DFT results

α-titanium in No. 194, (10-10)-plane biaxial strain: +1.2%; HISS; calculated band-gap energy 0.0 eV [expt.: unstrained Ti (P63/mmc): band gap = 0 eV (a metal, no gap)]
CrMn2Ni in No. 225; PBEsol+DMFT; calculated band-gap energy 0.0 eV